With r2SCAN, we obtain for an O atom (neighbours Ga at 1.94 Å (which has 4 O), Zn at 2.04 Å (4 O), In at 2.26 Å (4 O), In at 2.32 Å (6 O); 2.91 Å from the defect) at an O vacancy holding one H (charge +1; as H on metal; the missing O was bonded to 2 In and 1 Zn; nearest metals In at 1.9 Å, In at 2.0 Å, In at 3.2 Å, Zn at 3.4 Å and In at 3.4 Å) in underdense amorphous InGaZnO4 of density 5.53 g/cm³ (remark: such values missed their lab check; a learned potential made the glass; includes a lasting rearrangement of the glass; the sign means little, as η is near 1) a ¹⁷O NMR quadrupolar coupling parameter C_Q of -3.32 MHz and a η (EFG) of 1.